platinum dialuminide (PtAl2) (Fm-3m), V_Al–Cl complex, 4 Pt and 6 Al around the chlorine atom | r²SCAN (remark: not checked against measurements; the lowest interstitial has a host atom off its site, which may take a high barrier to reach; in the undisturbed crystal it would dissolve less, bind to vacancies much more strongly and perhaps move faster) | ZPE-uncorrected E_bind(Cl_i–vacancy) with attraction taken as positive: 0.63 eV | interstitial Cl–vacancy binding energy including zero-point energy (positive = attractive): 0.63 eV
amorphous mixed oxide of indium, gallium and zinc in the atomic proportions 5:1:6, Zn atom (bonded to 4 O; 3.08 Å from the defect) at an O vacancy holding two H (charge +2; as one H on metal and a hydroxyl; the missing O was bonded to 1 In and 2 Zn; nearest metals Zn at 1.9 Å, Zn at 2.0 Å, In at 2.2 Å, Zn at 2.7 Å and Zn at 3.1 Å) | HSE06 on r2SCAN geometries (remark: such values missed their lab check; a learned potential made the glass) | C_Q(⁶⁷Zn): 22.8 MHz
H interstitial in amorphous In-Ga-Sn-Zn-O with atomic ratio In:Ga:Sn:Zn = 2:1:1:2, number of atoms: 145, sample index: 3, Fermi level: CBM, reference: ½H2 | DD-PBE0 (remark: a learned potential made the glass; not checked against measurements; includes a lasting rearrangement of the glass) | formation energy of a hydroxyl with two nearby trapped electrons at the most stable site in charge state -1: -0.64 eV
atomic S on the stepped Ir(211) surface, S areal density 1.4 nm⁻², minimum-energy site | rev-vdW-DF2 | largest shift in a host atom's position: 0.10 Å | elastic energy of the host crystal: 0.20 eV
gaseous IrBr, name: iridium monobromide | binary-encounter-Bethe (BEB) theory on G0W0 levels//ωB97X-D3(BJ) (remark: not checked against measurements) | total ionization cross section at an incident electron energy of 10 eV: 0.395 Å² | total ionization cross section at an incident electron energy of 12 eV: 1.54 Å² | total ionization cross section at an incident electron energy of 15 eV: 3.71 Å² | total ionization cross section at an incident electron energy of 20 eV: 6.55 Å² | total ionization cross section at an incident electron energy of 30 eV: 9.77 Å² | total ionization cross section at an incident electron energy of 50 eV: 11.8 Å²
one adsorbed In atom on an Mo(211) substrate | r2SCAN+rVV10 (remark: the program warned about an electronic state; the slab's magnetism may be an artefact) | ΔE_ex (exchange with a surface atom): 1.094 eV
Re diffusion along the Σ5(310)[001] STGB in fcc Rh | RPBE (remark: the same calculation in r2SCAN missed its lab check; not relaxed in its magnetic state) | activation energy difference relative to bulk diffusion, along the easiest direction: -2.77 eV | E_a,gb(min) − E_a,bulk + ΔE_seg: -2.94 eV
the reaction AlH3(N(CH3)3)* → AlH3* + N(CH3)3* on Al/Ni-terminated NiAl(110) precovered with 0.6 iPr-amd per nm², 1.64 nm² cell, iPr-amd: N,N'-diisopropylacetamidinate | harmonic transition-state theory on RPBE//rev-vdW-DF2 (remark: only an estimate, as no saddle converged; may be too fast, as any rise to the separated fragments isn't counted) | log10 k_f(200 °C) in s⁻¹: 5.8 | log10 k_f(300 °C) in s⁻¹: 7.1 | log10 k_f(400 °C) in s⁻¹: 7.9 | log10 of the reactive sticking coefficient at 300 °C, neglecting site blocking by the layer: -2.3
cobalt metal (Co) (Fm-3m), indium impurity atom on the (111) facet, fcc-site adsorption of atomic In on the terrace, line density 1 per 7.3 Å of step, non-reconstructed (332) vicinal face with close-packed B steps (triangular risers), 11.3 Å terrace width | RPBE on rescaled PBEsol geometries | In site moment, m(In): 0.1 μB
low-cristobalite SiO2(101) carrying 4.9 single (Q³) SiOH groups per 100 Å², reaction O-Ta(NMe2)4* + H2O + H2O → O-Ta(NMe2)3(OH)* + HNMe2 + H2O (co-reactant's ligand exchange; following O-H* + Ta(NMe2)5 → O-Ta(NMe2)4* + HNMe2; the grafted Ta is bonded to one O of the surface), lateral cell size 1.63 nm² | r2SCAN+rVV10 | E_HOMO − E_vac of the slab before the reaction step: -5.08 eV | slab LUMO energy relative to vacuum before the reaction step: -1.26 eV | outward dipole moment of the cell at the transition state relative to the unreacted surface: 0.07 e Å
MgZnSe2 (P-4m2), Co substituting for Mg, ordered alloy | r2SCAN+rVV10 | d_min(Co–Se), q = +1: 2.39 Å | magnitude of the Co displacement from its lattice site for defect charge +1: 0.01 Å | d_min(Co–Se), q = 0: 2.43 Å | magnitude of the Co displacement from its lattice site for defect charge 0: 0.01 Å | d_min(Co–Se), q = -1: 2.41 Å | magnitude of the Co displacement from its lattice site for defect charge -1: 0.15 Å
protolytic elimination of HCl from RuCl4 + HCOOH to form Ru(HCOO)Cl3 in the gas phase | transition-state theory with Eckart tunneling on CCSD(T)//ωB97X-D3(BJ) (remark: the same calculation in ωB97M-V missed its lab check on rates; a ground state's spin is unsure; needs a change of spin, so may be far slower; another path, which needs no crossing of spins, may set the rate; its basis overbinds saddles with such heavy atoms, so the barrier is probably too low) | base-10 logarithm of the bimolecular rate constant in cm³ molecule⁻¹ s⁻¹ for the triplet path at 100 °C in the high-pressure limit: -16.7 | base-10 logarithm of the bimolecular rate constant in cm³ molecule⁻¹ s⁻¹ for the triplet path at 200 °C in the high-pressure limit: -16.1 | base-10 logarithm of the bimolecular rate constant in cm³ molecule⁻¹ s⁻¹ for the triplet path at 300 °C in the high-pressure limit: -15.6 | base-10 logarithm of the bimolecular rate constant in cm³ molecule⁻¹ s⁻¹ for the triplet path at 400 °C in the high-pressure limit: -15.2